Calculated properties

According to DFT-r2SCAN, Ca₂Ge₄InLa₂Sn (P2/m, #10) has a mean distance from La to its 15 nearest neighbours of 3.532 Å and a mean distance from Ca to its 15 nearest neighbours of 3.511 Å.